DFT results

formula & case & functional & remark & mean length of the stretching bonds [Å] \\
\hline
amorphous SiO2 surface model (OH coverage = 4.1 nm⁻²) & band of the antisymmetric Si-O stretch of O bonded to two Si (one mode per cell) at the reacting site after the step O-H* + SiMe3(NEt2) → O-SiMe2(NEt2)* + CH4, 1.5 nm² per periodic cell & rev-vdW-DF2 & one small patch, and a learned potential made the glass; the product may have lower forms & 1.628 \\